Computed values

formula, case, theory, remark, result
"amorphous MoO3 with 4.1 OH per nm² (a model of molybdenum's native oxide), carrying the product of O-H* + Ru(acac)3 → O-Ru(acac)2* + Hacac", "reaction Ru(acac)2* + H2 → RuH(acac)* + Hacac, 10 Pa gas pressure, 1.46 nm² cell", transition-state theory on rev-vdW-DF2//r²SCAN+rVV10, not checked against measurements; one patch of a glass that a learned potential made; the precursor's own reaction is doubtful, Arrhenius activation energy of the reaction from the adsorbed state (250 °C) 1.50 eV; log10 of the rate constant of the reaction from the adsorbed state in s⁻¹ (250 °C) -4.5; log10 of the reverse rate constant in s⁻¹ (250 °C) 2.1; Arrhenius activation energy of desorption of the gaseous product (250 °C) 1.70 eV; log10 of the rate constant of desorption of the gaseous product in s⁻¹ (250 °C) 2.3; log10 of the reaction probability per collision (250 °C) -17.2
amorphous HfO2 surface with an OH density of 6.7 nm⁻², "reaction O-H* + Hf(NO3)4 → O-Hf(NO3)3* + HNO3 at a full inhibitor layer of acetic acid (bound by AcOH + OH* → C2H3O2* + H2O; 6.7 per nm²), less one molecule per cell,, 10 Pa gas pressure, 1.19 nm² cell", transition-state theory on rev-vdW-DF2//r²SCAN+rVV10, "not checked against measurements; a surface atom is drawn up, over an unknown barrier; from a constrained structure, not a true saddle; one patch of a glass that a learned potential made; with estimated vibrations", Arrhenius activation energy of the reaction from the adsorbed state (250 °C) 1.26 eV; log10 of the rate constant of the reaction from the adsorbed state in s⁻¹ (250 °C) 0.9; log10 of the reverse rate constant in s⁻¹ (250 °C) 8.9; log10 of the reaction probability per collision (250 °C) -7.4